Simulation summary

According to r2SCAN+rVV10, a wurtzite-phase Al0.67Sc0.33N (0001) layer between two grounded Ti-terminated TiN (111) contacts (8 cation planes thick, ordered alloy with zigzag chains of the rarer cation, rock-salt TiN strained to fit the film, abrupt single-domain model, polarized from bottom to top, with one N moved from the film's outermost layer into the electrode at the bottom interface, one per 55 Å², neutral cell) (remark: not checked against measurements; the electrode is strained by up to 5.6%) has a d(vacancy–nearest Ti) after relaxation of 2.16 Å, a d(vacancy–nearest Sc) after relaxation of 2.04 Å, a d(vacancy–nearest N) after relaxation of 2.86 Å, a d(vacancy–nearest Al) after relaxation of 1.74 Å, a shortest N–Ti separation of the relocated N after relaxation of 1.89 Å and a distance from the moved N to the nearest N (after relaxation) of 1.30 Å.